S3O4Cl6 in C2, No. 5 by r2SCAN+D4 -> energy relative to the most stable decomposition products 177 meV/atom